DFT results

- kesterite copper zinc silicon selenide, T/K = 600: r2SCAN κL along a 2.2 W/(m·K), lattice contribution to the b-axis thermal conductivity 2.2 W/(m·K), LTC along the c-axis 2.2 W/(m·K)
- stannite copper cadmium germanium selenide [#121], T/K = 300: r2SCAN κL along a 4.2 W/(m·K), lattice contribution to the b-axis thermal conductivity 4.2 W/(m·K), LTC along the c-axis 3.6 W/(m·K)
- Ba2ZrSnO6 [Fm-3m], at 300 K: r2SCAN phonon thermal conductivity (κph) 8.7 W/(m·K), isotopically pure κph 8.8 W/(m·K), lattice thermal conductivity at a grain size of 100 nm 6.2 W/(m·K), thermal diffusivity α (lattice only) 3.7 mm²/s, CV/V 2.36 MJ/(m³ K), specific-heat-weighted anharmonic phonon linewidth in percent of frequency 1.8
- NaAlSi3O8 [P-1], at 300 K: r2SCAN phonon thermal conductivity (κph) 1.9 W/(m·K), isotopically pure κph 1.9 W/(m·K), lattice thermal conductivity at a grain size of 100 nm 1.7 W/(m·K), thermal diffusivity α (lattice only) 0.93 mm²/s, CV/V 2.05 MJ/(m³ K), specific-heat-weighted anharmonic phonon linewidth in percent of frequency 4.8 [expt.: thermal conductivity 2.2 W/(m K) (albite)]
- CsGa3Se2O6F6 [#186], T/K = 300: r2SCAN phonon thermal conductivity (κph) 2.4 W/(m·K), isotopically pure κph 2.4 W/(m·K), lattice thermal conductivity at a grain size of 100 nm 1.8 W/(m·K), thermal diffusivity α (lattice only) 1.1 mm²/s, CV/V 2.20 MJ/(m³ K), specific-heat-weighted anharmonic phonon linewidth in percent of frequency 2.3
- PrV2O9I [#57], T/K = 600: r2SCAN phonon thermal conductivity (κph) 1.3 W/(m·K), isotopically pure κph 1.3 W/(m·K), lattice thermal conductivity at a grain size of 100 nm 1.3 W/(m·K), thermal diffusivity α (lattice only) 0.50 mm²/s, CV/V 2.63 MJ/(m³ K), specific-heat-weighted anharmonic phonon linewidth in percent of frequency 6.7
- orthorhombic La327 [#63], T/K = 300: r2SCAN+U κL along a 1.6 W/(m·K), lattice contribution to the b-axis thermal conductivity 2.1 W/(m·K), LTC along the c-axis 2.5 W/(m·K)
- MoGa2MnO6 [#15], T/K = 300: r2SCAN+U κL along a 9.0 W/(m·K), lattice contribution to the b-axis thermal conductivity 9.6 W/(m·K), LTC along the c-axis 13 W/(m·K)
- Ni5Sr6O15 [#155], T/K = 300: r2SCAN+U phonon thermal conductivity (κph) 2.2 W/(m·K), isotopically pure κph 2.2 W/(m·K), lattice thermal conductivity at a grain size of 100 nm 1.9 W/(m·K), thermal diffusivity α (lattice only) 0.85 mm²/s, CV/V 2.62 MJ/(m³ K), specific-heat-weighted anharmonic phonon linewidth in percent of frequency 3.6
- AlTi2C MAX phase, T/K = 600: r2SCAN (remark: metallic, and in good metals electrons carry most of the heat; by r2SCAN, their part is 65 W/(m K) at 300 K; the lattice part leaves out scattering by electrons, so may be too high) κL along a 15 W/(m·K), lattice contribution to the b-axis thermal conductivity 15 W/(m·K), LTC along the c-axis 8.5 W/(m·K)
- cesium tetrafluoromanganate(II) (Cs2MnF4) [#139], T/K = 300: r2SCAN+U phonon thermal conductivity (κph) 1.7 W/(m·K), isotopically pure κph 1.7 W/(m·K), lattice thermal conductivity at a grain size of 100 nm 1.3 W/(m·K), thermal diffusivity α (lattice only) 0.87 mm²/s, CV/V 1.96 MJ/(m³ K), specific-heat-weighted anharmonic phonon linewidth in percent of frequency 5.6
- Ba2GeTe2Se2 [#11], T/K = 300: r2SCAN+rVV10 phonon thermal conductivity (κph) 0.92 W/(m·K), isotopically pure κph 0.93 W/(m·K), lattice thermal conductivity at a grain size of 100 nm 0.72 W/(m·K), thermal diffusivity α (lattice only) 0.77 mm²/s, CV/V 1.19 MJ/(m³ K), specific-heat-weighted anharmonic phonon linewidth in percent of frequency 2.7
- Ta15Ba2O32 [#148], T/K = 300: r2SCAN (remark: metallic, and in good metals electrons carry most of the heat; the lattice part leaves out scattering by electrons, so may be too high) κL along a 2.5 W/(m·K), lattice contribution to the b-axis thermal conductivity 2.5 W/(m·K), LTC along the c-axis 2.0 W/(m·K)
- WAl2O6 [#136], T/K = 600: r2SCAN κL along a 6.6 W/(m·K), lattice contribution to the b-axis thermal conductivity 6.6 W/(m·K), LTC along the c-axis 5.8 W/(m·K)
- Zn2SrN2 [#164], T/K = 600: r2SCAN κL along a 3.9 W/(m·K), lattice contribution to the b-axis thermal conductivity 3.9 W/(m·K), LTC along the c-axis 4.2 W/(m·K)
- ordered SrTe0.8Se0.2 [#139], T/K = 600: r2SCAN+rVV10 κL along a 3.2 W/(m·K), lattice contribution to the b-axis thermal conductivity 3.2 W/(m·K), LTC along the c-axis 2.3 W/(m·K)